DFT results

Crystal  Case  Method  Cu 3d component of the MO emptied upon vertical ionization [%]  O 2p component of the MO emptied upon vertical ionization [%]  Cu 4s component of the MO emptied upon vertical ionization [%]  C 2p component of the MO emptied upon vertical ionization [%]  Root-mean-square (RMS) radius of the orbital from which the electron is removed in vertical ionization [Å]
gaseous Cu(acac)(py)  name: (acetylacetonato)(pyridine)copper  ωB97M-V//ωB97X-D3(BJ)  58  24  6  4  1.6